Computed values

1. Zr(NMe2)4 adsorbed on bare Ru(0001), coverage 0.99 per nm², intact: vdW-DF2 shortest bond from adsorbate Zr to surface Ru 3.02 Å